Calculated properties

an isolated system of one neutral helium atom and one neutral gallium atom (lowest electronic state found, unrestricted calculation) was studied in scalar-relativistic r2SCAN, where its net number of unpaired electrons at 1.3 Å equals 1, its net number of unpaired electrons at 1.4 Å equals 1, its net number of unpaired electrons at 1.5 Å equals 1, its net number of unpaired electrons at 1.6 Å equals 1, its net number of unpaired electrons at 1.8 Å equals 1 and its net number of unpaired electrons at 2 Å equals 1. Within scalar-relativistic r2SCAN, an isolated system of one neutral argon atom and one neutral gold atom (lowest electronic state found, unrestricted calculation) is found to have a net number of unpaired electrons at 0.3 Å of 1, a net number of unpaired electrons at 0.35 Å of 1, a net number of unpaired electrons at 0.4 Å of 1, a net number of unpaired electrons at 0.45 Å of 1, a net number of unpaired electrons at 0.5 Å of 1 and a net number of unpaired electrons at 0.6 Å of 1. an isolated system of one neutral chlorine atom and one neutral molybdenum atom (lowest electronic state found, unrestricted calculation) was studied in scalar-relativistic ωB97M-V (remark: unlike r2SCAN's), where its net number of unpaired electrons at 0.4 Å equals 1, its net number of unpaired electrons at 0.45 Å equals 1, its net number of unpaired electrons at 1.4 Å equals 3, its net number of unpaired electrons at 1.5 Å equals 3 and its net number of unpaired electrons at 1.6 Å equals 3. Within scalar-relativistic CCSD(T), an isolated system of one neutral sodium atom and one neutral scandium atom (lowest electronic state found, unrestricted calculation) (remark: unlike r2SCAN's) is found to have a net number of unpaired electrons at 2.6 Å of 0.00. an isolated system of one neutral palladium atom and one neutral mercury atom (lowest electronic state found, unrestricted calculation) was studied in scalar-relativistic PBE0 (remark: unlike r2SCAN's), where its net number of unpaired electrons at 0.5 Å equals 2 and its net number of unpaired electrons at 1 Å equals 0.00. an isolated system of one neutral chromium atom and one neutral tin atom (lowest electronic state found, unrestricted calculation) was studied in scalar-relativistic r2SCAN (remark: spin-contaminated, so the true ground state's may differ), where its net number of unpaired electrons at 0.45 Å equals 0.00, its net number of unpaired electrons at 1 Å equals 0.00, its net number of unpaired electrons at 1.1 Å equals 0.00, its net number of unpaired electrons at 1.2 Å equals 2, its net number of unpaired electrons at 1.4 Å equals 4 and its net number of unpaired electrons at 1.5 Å equals 4. an isolated pair of neutral Cd and Au atoms (lowest electronic state found, spin-unrestricted) was studied in scalar-relativistic Hartree-Fock (remark: unlike r2SCAN's), where its net number of unpaired electrons at 0.5 Å equals 3 and its net number of unpaired electrons at 1.2 Å equals 3. an isolated system of one neutral vanadium atom and one neutral iodine atom (lowest electronic state found, unrestricted calculation) was studied in scalar-relativistic ωB97M-V (remark: unlike r2SCAN's), where its net number of unpaired electrons at 0.3 Å equals 2, its net number of unpaired electrons at 0.35 Å equals 2, its net number of unpaired electrons at 1.3 Å equals 4, its net number of unpaired electrons at 1.5 Å equals 2 and its net number of unpaired electrons at 1.6 Å equals 2. Within scalar-relativistic LDA, an isolated pair of neutral F and Zr atoms (lowest electronic state found, spin-unrestricted) (remark: unlike r2SCAN's) is found to have a net number of unpaired electrons at 0.7 Å of 1, a net number of unpaired electrons at 1.2 Å of 1, a net number of unpaired electrons at 1.5 Å of 1 and a net number of unpaired electrons at 1.6 Å of 1. Within scalar-relativistic r2SCAN, an isolated system of one neutral beryllium atom and one neutral bismuth atom (lowest electronic state found, unrestricted calculation) is found to have a net number of unpaired electrons at 0.45 Å of 1, a net number of unpaired electrons at 0.5 Å of 1, a net number of unpaired electrons at 0.6 Å of 1, a net number of unpaired electrons at 0.7 Å of 1, a net number of unpaired electrons at 0.8 Å of 1 and a net number of unpaired electrons at 0.9 Å of 1. Within scalar-relativistic CCSD(T), an isolated system of one neutral bromine atom and one neutral zirconium atom (lowest electronic state found, unrestricted calculation) (remark: unlike r2SCAN's) is found to have a net number of unpaired electrons at 0.45 Å of 1 and a net number of unpaired electrons at 1.4 Å of 1. Within scalar-relativistic CCSD(T), an isolated system of one neutral vanadium atom and one neutral silver atom (lowest electronic state found, unrestricted calculation) (remark: unlike r2SCAN's) is found to have a net number of unpaired electrons at 0.6 Å of 4. an isolated system of one neutral zinc atom and one neutral cadmium atom (lowest electronic state found, unrestricted calculation) was studied in scalar-relativistic r2SCAN, where its net number of unpaired electrons at 2.4 Å equals 0.00, its net number of unpaired electrons at 2.6 Å equals 0.00, its net number of unpaired electrons at 2.8 Å equals 0.00 and its net number of unpaired electrons at 3 Å equals 0.00. an isolated system of one neutral fluorine atom and one neutral mercury atom (lowest electronic state found, unrestricted calculation) was studied in scalar-relativistic r2SCAN, where its net number of unpaired electrons at 0.6 Å equals 1, its net number of unpaired electrons at 0.7 Å equals 1, its net number of unpaired electrons at 0.8 Å equals 1, its net number of unpaired electrons at 0.9 Å equals 1, its net number of unpaired electrons at 1 Å equals 1 and its net number of unpaired electrons at 1.1 Å equals 1. an isolated system of one neutral yttrium atom and one neutral lutetium atom (lowest electronic state found, unrestricted calculation) was studied in scalar-relativistic Hartree-Fock (remark: unlike r2SCAN's), where its net number of unpaired electrons at 1 Å equals 2, its net number of unpaired electrons at 1.2 Å equals 4, its net number of unpaired electrons at 2 Å equals 4 and its net number of unpaired electrons at 2.6 Å equals 2. an isolated pair of neutral Cr and Te atoms (lowest electronic state found, spin-unrestricted) was studied in scalar-relativistic ωB97M-V (remark: unlike r2SCAN's), where its net number of unpaired electrons at 0.3 Å equals 2, its net number of unpaired electrons at 0.45 Å equals 2, its net number of unpaired electrons at 1.5 Å equals 4 and its net number of unpaired electrons at 1.6 Å equals 2.